First-principles data

With transition-state theory on optB88-vdW//r²SCAN+rVV10, we obtain for the reaction O-[C3H9Si]* + Ru(EtCp)(dmpd) → O-Ru(EtCp)* + [C3H9Si]dmpd (Ru(EtCp)(dmpd) = (2,4-dimethylpentadienyl)(ethylcyclopentadienyl)ruthenium) at a full inhibitor layer of (dimethylamino)trimethylsilane (bound by SiMe3(NMe2) + H* → SiC3H9* + C2H7N; 2.8 per nm²), less one molecule per cell, on a-SiO2 slab with 4.1 surface OH per nm² (at a gas pressure of 10 Pa, in a 1.45 nm² simulation cell) (remark: not checked against measurements; a higher saddle may lie on the way; from a constrained structure, not a true saddle; one patch of a glass that a learned potential made; the separated products may be too high; the slab has a lower form; with estimated vibrations) a common logarithm of the net per-site reaction rate in s⁻¹ at 150 °C, competition from other reactions ignored of -31.0, a common logarithm of the net per-site reaction rate in s⁻¹ at 250 °C, competition from other reactions ignored of -24.6 and a common logarithm of the net per-site reaction rate in s⁻¹ at 350 °C, competition from other reactions ignored of -20.2.